Formula  Symmetry  Case  Theory  Result
La2Ni4AuSn3  P-4m2  -  r²SCAN  modulus of the gold nuclear quadrupole coupling e²Qq/h 207 MHz; highest pure quadrupole resonance frequency of gold 103 MHz
triclinic disilver dimolybdate  -  substitutional Ta impurity at the Mo site, 2i, frac. coords. 0.24 0.73 0.04, atomic μ fixed by the host's decomposition phases  r2SCAN with HSE06 band edges  defect formation energy with EF halfway between the VBM and CBM 0.76 eV